First-principles data

Formula, Case, Functional, Mean length of the Pb atom's bonds to the host (in the top atomic layer) [Å], Mean length of the Pb atom's bonds to the host (in the second atomic layer) [Å], Mean length of the Pb atom's bonds to the host (in the third atomic layer (between the dimer rows)) [Å], Mean length of the Pb atom's bonds to the host (in the third atomic layer (under a dimer row)) [Å], Mean length of the Pb atom's bonds to the host (in the fourth atomic layer (between the dimer rows)) [Å], Mean length of the Pb atom's bonds to the host (in the fourth atomic layer (under a dimer row)) [Å]
H-covered Ge(001)-2×1, "neutral Pb atom on Ge's site, 1.28 nm² slab cell", r2SCAN+rVV10, 2.69, 2.68, 2.67, 2.64, 2.65, 2.62